DFT results

DFT-r2SCAN gives PbGeO4 [Pbcn, orthorhombic] a density of 8.27 g/cm³, an energy above competing phases of -12 meV/atom and a cohesive energy of 4.42 eV/atom.
r2SCAN+rVV10 predicts that In2BrCl [Pmc2_1, orthorhombic] has a density of 4.79 g/cm³, an energy above competing phases of 16 meV/atom and a cohesive energy of 2.88 eV/atom.